{"formula": "silver copper gallium selenide AgCuGa₂Se₄", "sg": "I-42m, #121", "case": "with the lattice vectors of AgCuAl₂Se₄", "xc": "vdW-DF-cx", "theoretical band gap [eV]": 0.00}
{"formula": "NbCd₂ intermetallic", "sg": "P6/mmm, #191", "xc": "HSE", "elastic constant C13 [GPa]": 61.84, "elastic constant C33 [GPa]": 216.1, "elastic constant C44 [GPa]": 64.74, "Poisson's ratio (Hill average)": 0.281, "longitudinal speed of sound in a polycrystal [km/s]": 4.597, "transverse speed of sound in a polycrystal [km/s]": 2.536}
{"formula": "SiGeO4", "sg": "P1", "xc": "r²SCAN", "volume [Å³/atom]": 15.5}
{"formula": "CsRbK₂BeAs₂", "sg": "R3m, #160", "xc": "GGA-PBEsol", "remark": "doubtful", "mean electronic relative permittivity": 4.889, "long-wavelength refractive index (mean over directions)": 2.211}
{"formula": "ordered Mg₀.₂Cd₀.₈S₀.₄Se₀.₆", "sg": "Imm2, #44", "case": "(001) biaxial strain, ε = +3%", "xc": "r²SCAN", "theoretical smallest direct gap [eV]": 1.448}
{"formula": "CsRbAgSb", "sg": "Ama2", "xc": "r²SCAN", "static permittivity": 10.8}
{"formula": "BaCu2HfS4", "sg": "I222", "case": "+2.4% uniaxial strain along [100]", "xc": "GGA-PBEsol", "remark": "without LO-TO splitting", "top optical phonon [cm-1]": 357}
{"formula": "WTaNbRu₃ intermetallic", "sg": "P4mm, #99", "xc": "GGA-PBEsol", "energy of formation [eV/atom]": -0.09}
{"formula": "Tl₃H₂Cl", "sg": "Immm, #71", "case": "at 1.5 GPa", "xc": "PBEsol+D3(BJ)", "density of states within about 0.2 eV of the Fermi level [states/eV per atom]": 0.231}
{"formula": "ordered LiBa₀.₅Ca₀.₅Sb", "sg": "P-3m1, #164", "xc": "HSE", "theoretical band gap [eV]": 0.87}
{"formula": "Y4BiAsO4", "sg": "Cmmm", "xc": "HSE12s", "density of states within about 0.4 eV of the Fermi level [states/eV per atom]": 0.119, "shear modulus (Hill average) [GPa]": 36.04, "Young's modulus (Hill average) [GPa]": 94.11, "highest zone-centre vibration of the computed cell [cm⁻¹]": 639.7, "Poisson's ratio (Hill average)": 0.306, "longitudinal speed of sound in a polycrystal [km/s]": 4.586}
{"formula": "La2PtCu", "sg": "Amm2", "xc": "HSE", "density of states within about 0.2 eV of the Fermi level [states/eV per atom]": 0.742, "mean Fermi velocity [10⁵ m/s]": 4.203}